First-principles data

Sc6P2As3Sb (space group #2), substitutional Ge impurity at the As site (site 1 of 2), on 1 of 9 sublattice sites by GGA-PBEsol → substitution energy E_sub 1.58 eV
Sr2PtPd3 (space group #166), substitutional Ga impurity at the Pt site, on 1 of 4 sublattice sites by HSE → substitution energy E_sub 0.00 eV